Calculated properties

r²SCAN+rVV10 predicts that Ge2TiCl7F in Cm has an average first-shell bond length around the Ti site of 1.786 Å.
r²SCAN predicts that Al2Cu3Ti3Ni2 in Pm (remark: doubtful: the result may have an error that comes from the set-up or the analysis) has an average first-shell bond length around the Ti site of 2.720 Å.
GGA-PBEsol gives Ti3Te4 in C2/m an average first-shell bond length around the Ti site of 2.754 Å.